Computed values

Ru2CoNi3 (space group P3m1, trigonal), (11-20) face, 5.2 Å slab by PBEsol -> surface energy σ 2.95 J m-2
Mg2Si3O8 (space group C2/m), (110) surface, 14.2 Å film by optB88-vdW (remark: doubtful: it includes the strain energy of another functional's geometry) -> surface energy σ 1.45 J m-2
Ir3CuZn4 (space group I4/mmm, tetragonal), (100) face, 6.3 Å slab by HSE06 (remark: doubtful: it includes the strain energy of another functional's geometry) -> surface energy σ 1.78 J m-2
MgZrCo2 (space group Fm-3m, cubic), (110) face, 8.6 Å slab by r2SCAN -> surface energy σ 2.08 J m-2
NiFe (space group P4/nmm, tetragonal), (100) face, 7.3 Å slab by PBEsol -> surface energy σ 2.84 J m-2
Co2Pd3Ni4 (space group C2/m), (001) surface, 11.0 Å film by PBEsol -> surface energy σ 2.29 J m-2
ScTiIr (space group P-62m, hexagonal), (10-10) face, 15.0 Å slab by vdW-DF3-opt1 (remark: doubtful: it includes the strain energy of another functional's geometry) -> surface energy σ 2.23 J m-2
Pb4SnSSe4 (space group I4/m, tetragonal), (100) face, 4.8 Å slab by LDA (remark: doubtful: it includes the strain energy of another functional's geometry) -> surface energy σ 0.59 J m-2
CsReF6 (space group R-3, rhombohedral), (11-20) face, 12.1 Å slab by SevenNet-l3i5+D3(BJ) (machine-learned potential) -> surface energy σ 0.24 J m-2
RbK3Na2As2 (space group P3m1, trigonal), (11-20) face, 13.3 Å slab by HSE06 -> surface energy σ 0.32 J m-2
K2Li3Br5 (space group C2/m, monoclinic), (010) face, 8.4 Å slab by r2SCAN -> surface energy σ 0.23 J m-2
K3CrH6 (space group Fm-3m, cubic), (110) face, 11.9 Å slab by r2SCAN+rVV10 (remark: doubtful: it includes the strain energy of another functional's geometry) -> surface energy σ 0.46 J m-2
Sr2PtH6 (space group Cmce, orthorhombic), (110) face, 7.7 Å slab by rev-vdW-DF2 (remark: doubtful: it includes the strain energy of another functional's geometry) -> surface energy σ 0.75 J m-2
Zr4Sb2AsP (space group P-3m1, trigonal), (11-20) face, 3.8 Å slab by PBEsol -> surface energy σ 1.31 J m-2
Ti2Pd2Sn (space group R-3m, rhombohedral), (0001) face, 9.5 Å slab by r2SCAN -> surface energy σ 1.82 J m-2
Sc2InN3 (space group C2/c, monoclinic), (010) face, 9.6 Å slab by r2SCAN+rVV10 (remark: doubtful: it includes the strain energy of another functional's geometry) -> surface energy σ 2.50 J m-2